Computed values

According to PET-OMat-S+D3(BJ) (machine-learned potential), AuAlSe2 in Pmn21 (-2.4% uniaxial strain along [100]) has a V/N of 23.2 Å3/atom.
According to MACE-MPA-0 (machine-learned potential), LiCuBi2S6 in R3 (+1.2% biaxial strain in the (0001) plane) has a V/N of 21.9 Å3/atom.
At the DFT-LDA level, Hf2NbO8V in Cmm2, #35 shows a V/N of 11.3 Å3/atom.
According to DFT-LDA, Al5Cu in P-3m1, #164 has a V/N of 14.8 Å3/atom.
At the GGA-PBE level, FeNi4Se8Y in F-43m, #216 shows a V/N of 20.7 Å3/atom.
According to GGA-PBE, Ca2O5Zn3 in Immm, #71 (at a pressure of 4 GPa) has a V/N of 11.9 Å3/atom.
At the PET-OMat-S (machine-learned potential) level, Mn2Ni5Pt in Pmmm, #47 (+1% [100] uniaxial strain) shows a V/N of 12.0 Å3/atom.
According to DFT-LDA, MgCu3O4 in P-43m (at 4 GPa) (remark: doubtful) has a V/N of 10.7 Å3/atom.